{"formula": "C15 ZrZn2", "sg": "Fd-3m", "lab value": "saturation moment per atom 0.0567 μB (cubic Laves C15, extrapolated to zero temperature and zero field)", "xc": "HSEsol", "net magnetic moment [μB per atom]": 0.4}
{"formula": "hexagonal Ti2Ga", "sg": "P63/mmc", "xc": "PBE0", "spin moment of Ti [μB]": 1.36}